Q: What does r²SCAN give for Mg4S3Te in P3m1?
A: The min. optical phonon freq. at Γ (imag. as negative) is 42.11 cm⁻¹.

Task: estimate the PET-MAD-S 1.6 (machine-learned potential) result for TiN (-1.5% equibiaxial strain in (001)).
Answer: min. optical phonon freq. at Γ (imag. as negative) 526.2 cm⁻¹

Q: What does MACE-MPA-0 (machine-learned potential) give for a 2D slab of WPI (ε_biax = -3% in plane)?
A: The min. optical phonon freq. at Γ (imag. as negative) is 111.5 cm⁻¹.

Task: estimate the SevenNet-0 (machine-learned potential) result for ZnO in P4₂/mmc, tetragonal.
Answer: min. optical phonon freq. at Γ (imag. as negative) 116.9 cm⁻¹

Q: What does DFT-LDA give for PtS₂ in P3̄m1, trigonal (+2% (0001) biaxial strain, out-of-plane dimension fixed)?
A: The min. optical phonon freq. at Γ (imag. as negative) is 290.1 cm⁻¹.

Task: estimate the GFN1-xTB (tight binding) result for Ga₃Al₂As₅ in R3m, rhombohedral.
Answer: min. optical phonon freq. at Γ (imag. as negative) 35.25 cm⁻¹

Q: What does PET-OMAD-S (machine-learned potential) give for InGa₂P₃ in P3m1, trigonal?
A: The min. optical phonon freq. at Γ (imag. as negative) is 50.46 cm⁻¹.

Q: What does PET-OMat-S (machine-learned potential) give for Al₃P₂As in P3m1, trigonal?
A: The min. optical phonon freq. at Γ (imag. as negative) is 75.18 cm⁻¹.

Q: What does PBE+D3(BJ) give for HfTiS₄ in P2/m, monoclinic?
A: The min. optical phonon freq. at Γ (imag. as negative) is 53.68 cm⁻¹.

Q: What does GGA-PBEsol give for epsilon-TiH₂ in I4/mmm, tetragonal (-0.5% equibiaxial strain in (110))?
A: The min. optical phonon freq. at Γ (imag. as negative) is 1144 cm⁻¹.

Task: estimate the EAM (force field) result for CoPt₂Ni in I4̄m2, tetragonal.
Answer: min. optical phonon freq. at Γ (imag. as negative) 125.5 cm⁻¹

Q: What does GGA-PBE give for Y6AlN7 in C2/m?
A: The min. optical phonon freq. at Γ (imag. as negative) is -289.1 cm⁻¹.

Task: estimate the PET-OMat-S (machine-learned potential) result for Pb2CdSe3 in Immm.
Answer: min. optical phonon freq. at Γ (imag. as negative) -41.13 cm⁻¹

Q: What does GFN1-xTB (tight binding) give for Ge₃Si in P6̄m2, hexagonal (uniaxially strained by +2% along [0001])?
A: The min. optical phonon freq. at Γ (imag. as negative) is 44.77 cm⁻¹.

Q: What does WC give for InGaAsSb in Pmm2, orthorhombic?
A: The min. optical phonon freq. at Γ (imag. as negative) is 47.19 cm⁻¹.

Task: estimate the PET-OMAD-S (machine-learned potential) result for B11 ZrAg in P4/nmm (-1.5% biaxial strain in the (100) plane, other dimensions held).
Answer: min. optical phonon freq. at Γ (imag. as negative) 133.8 cm⁻¹

Task: estimate the GGA-PBE result for Ti₃AuC in Pm3̄m, cubic.
Answer: min. optical phonon freq. at Γ (imag. as negative) 120.8 cm⁻¹

Q: What does MACE-MPA-0 (machine-learned potential) give for Li5PO in F-43m?
A: The min. optical phonon freq. at Γ (imag. as negative) is -215.9 cm⁻¹.

Task: estimate the PET-OMat-S (machine-learned potential) result for Zr₂Ga₆C in Fm3̄m, cubic.
Answer: min. optical phonon freq. at Γ (imag. as negative) -211.9 cm⁻¹

Task: estimate the PET-MAD-S 1.6 (machine-learned potential) result for Hf2Mo2CN3 in R-3m.
Answer: min. optical phonon freq. at Γ (imag. as negative) 87.17 cm⁻¹

Task: estimate the PBE+D3(BJ) result for WSTe in P-6m2 (-1.2% biaxial strain in the (0001) plane).
Answer: min. optical phonon freq. at Γ (imag. as negative) 29.93 cm⁻¹

Q: What does GGA-PBEsol give for a sheet of HfSe2 (-0.8% biaxial strain in its plane)?
A: The min. optical phonon freq. at Γ (imag. as negative) is 95.28 cm⁻¹.

Q: What does GGA-PBE give for Ca₂PI in R3̄m, rhombohedral?
A: The min. optical phonon freq. at Γ (imag. as negative) is 61.54 cm⁻¹, the direction-averaged optical dielectric constant is 5.923 and the mean long-wavelength refractive index is 2.434.

Task: estimate the GGA-PBEsol result for Mg₂Zn₂SSe₃ in P3m1, trigonal (-1% equibiaxial strain in (0001)).
Answer: min. optical phonon freq. at Γ (imag. as negative) 39.04 cm⁻¹, direction-averaged optical dielectric constant 5.703 and mean long-wavelength refractive index 2.388